DFT results

| formula | case | functional | remark | result |
|---|---|---|---|---|
| Ag-decorated Σ3(111)/[1-10] coherent twin GB in fcc-Cu | substituting for Cu, 1.51 solute atoms per nm² | DFT (r2SCAN) | the solute's site lies off the boundary plane | minimum Ag-Cu distance 2.58 angstrom; net atomic charge of the Ag solute from Bader analysis -0.17 e; segregation-induced normal expansion of the grain boundary, relative to the undecorated boundary 0.05 angstrom |
| surface reaction CHC(C)NCHC_ads → CCHNCC_ads + CH_ads over Ni(111) | - | optB88-vdW//rev-vdW-DF2 | the same calculation in rev-vdW-DF2 missed its lab check | activation energy from the adsorbed reactant 0.69 eV |
| amorphous In-Ga oxide (In:Ga = 3:1) | In atom (bonded to 6 O; 3.62 Å from the defect) at an O vacancy holding one H (charge +1; as H on metal; the missing O was bonded to 3 In and 1 Ga; nearest metals Ga at 1.8 Å, In at 2.3 Å, In at 2.4 Å, In at 2.8 Å and In at 3.7 Å) | DFT (r2SCAN) | not checked against measurements; a learned potential made the glass; without the cell's charged background, about 0.2 eV higher per unit of positive charge; with the core hole its sign may differ | In 1s binding energy shift in the initial-state approximation, relative to the In mean in the pristine film 0.14 eV; initial-state contribution to the In 1s binding energy shift, referenced to the same atom with no defect present 0.07 eV |
| 6-cation-layer rutile (P42/mnm) TiO<sub>2</sub>(101) slab in vacuum | 2×1 cell, with 5 H2O taken up on each face per 50 Å² cell | one-shot HSE06 on r2SCAN+rVV10 orbitals and geometries | not checked against measurements; these methods wrongly put other TiO2 phases below rutile | energy relative to bulk rutile (P42/mnm) and isolated H<sub>2</sub>O at 0 K -96.5 meV per cation |
| Si(SiH<sub>3</sub>)<sub>3</sub>-F + OH⁻ (Si-F cleavage in water, cluster model of halogen-etched Si) | 3 further explicit waters, etchant at 1 mol/L, associative path | r2SCAN-D4/SMD//B3LYP-D4 | this method missed its lab check; rough, as its top isn't a saddle | effective activation Gibbs energy at 25 °C (maximum rise above the lowest preceding minimum, reactants included) 21.9 kJ/mol; log10 of the Eyring rate constant per bond (s⁻¹) at 25 °C and 1 M etchant 8.9 |
| low-density a-InGaZnO<sub>4</sub> model with ρ = 5.24 g·cm⁻³ | O atom (bonded to 2 In and 1 Ga; 2.70 Å from the defect) at an O vacancy holding two H (charge 0; as two H on metals; the missing O was bonded to 2 Ga and 2 Zn; nearest metals Ga at 1.8 Å, Zn at 2.1 Å, Ga at 2.7 Å, Zn at 2.7 Å and Zn at 3.6 Å) | LAK on r2SCAN geometries | such values missed their lab check; a learned potential made the glass; includes a lasting rearrangement of the glass | oxygen-17 quadrupolar coupling C_Q 4.09 MHz |
| gaseous TiCl4(CO)⁺ | doublet, cation of: carbonyltetrachlorotitanium | ωB97X-D3(BJ) | - | shortest center-to-ligand Ti-Cl distance 2.112 angstrom; center-to-ligand d<sub>max</sub>(Ti–Cl) 2.303 angstrom; r(Ti-C) 2.295 angstrom; smallest carbon–titanium–chlorine angle 82 degrees; max. bond angle C-Ti-Cl 150 degrees; Cl-Ti-Cl bond angle (min.) 68 degrees |
| rutile-phase TiO<sub>2</sub> doped substitutionally with 1 Er in place of Ti and interstitially with 1 H per 8 formula units | lowest arrangement found, stress-free, space group P1, the ideal rutile cell's axes a ≤ b, single domain at 0 K and fixed strain | DFT (PBEsol) | the same calculation in r2SCAN+rVV10 missed its lab check; the cell is polar, so this may be a frozen ferroelectric's response; undoped rutile TiO2 comes out much too soft | orientationally averaged static dielectric constant 72.8; static dielectric constant along a 65.5; b-axis static dielectric constant 72.0; static dielectric constant along c 81.1 |